the study of doping limits (r2SCAN, against HSE06's band edges) gives NaSb3O8 (P21/c) a p-type Fermi-level pinning energy above the valence-band maximum of 1.66 eV and an EC − EF at the n-type doping limit of -0.90 eV.
r²SCAN predicts that Ba8ScHf3Ta4O24 (P4/mmm, No. 123) has a volume per atom of 14 Å3/atom.
r²SCAN gives LaSiO3F (P-62c, No. 190) a calculated energy band gap of 5.5 eV.
r2SCAN+rVV10 gives HgAl2SiAs4 (I212121, No. 24) a volume per atom of 23 Å3/atom.